{"compound": "Cu2AlBS4", "space_group": "I-4, #82", "system": "+1.6% (001) biaxial strain", "method": "HSE", "out-of-plane strain normal to (001) [%]": -1.763}
{"compound": "Ti3Cu4", "space_group": "I4/mmm, #139", "system": "+1% (001) biaxial strain", "method": "r²SCAN", "out-of-plane strain normal to (001) [%]": -0.953}
{"compound": "Zn2SnSiAs4", "space_group": "I-42m", "system": "+0.8% biaxial strain in the (001) plane", "method": "HSE", "out-of-plane strain normal to (001) [%]": -0.757}
{"compound": "ScCoFeGe2", "space_group": "I-4m2, #119", "system": "-1.5% (001) biaxial strain", "method": "r²SCAN", "out-of-plane strain normal to (001) [%]": 1.276}
{"compound": "Mg2YSi2", "space_group": "P4/mmm, #123", "system": "-1.6% (001) biaxial strain", "method": "r²SCAN", "out-of-plane strain normal to (001) [%]": 0.535}
{"compound": "Sr2GeO4", "space_group": "I4/mmm, #139", "system": "+1% (001) biaxial strain", "method": "r²SCAN", "out-of-plane strain normal to (001) [%]": -0.669}
{"compound": "CsNaPdH2", "space_group": "I4mm, #107", "system": "+1.5% (001) biaxial strain", "method": "r²SCAN", "out-of-plane strain normal to (001) [%]": -0.580}
{"compound": "In2AlNAs2", "space_group": "I-4m2", "system": "-0.5% biaxial strain in the (001) plane", "method": "r²SCAN", "out-of-plane strain normal to (001) [%]": 0.572}
{"compound": "MgZnS2", "space_group": "P-4m2", "system": "+2% biaxial strain in the (001) plane", "method": "r²SCAN", "out-of-plane strain normal to (001) [%]": -2.570}
{"compound": "Ti4RhPd", "space_group": "P4/mmm, #123", "system": "-1% (001) biaxial strain", "method": "r²SCAN", "out-of-plane strain normal to (001) [%]": 1.452}
{"compound": "ScAlN2", "space_group": "P4/mmm", "system": "+0.8% biaxial strain in the (001) plane", "method": "r²SCAN", "out-of-plane strain normal to (001) [%]": -0.536}
{"compound": "SrRhGa", "space_group": "P4/nmm, #129", "system": "+0.75% (001) biaxial strain", "method": "r²SCAN", "out-of-plane strain normal to (001) [%]": -0.844}